1. MoO$_{2}$Cl$_{2}$ on TiN(111) capped by 1 ML F in the N lattice sites of the next layer, coverage 1.08 × 10¹⁴ cm⁻², molecular state: rev-vdW-DF2 (remark: partly dissociated, with a bond stretched by over 18%; an idealized termination; at best metastable, as a reacted form is lower in r2SCAN+rVV10; a bond of the surface opens) shortest bond from adsorbate O to surface Ti 1.98 Å
2. O$_{2}$ on clean TiC(100), coverage 0.82 × 10¹⁴ cm⁻², molecular state: vdW-DF2 (remark: at best metastable, as a reacted form is lower in r2SCAN+rVV10) shortest bond from adsorbate O to surface Ti 1.96 Å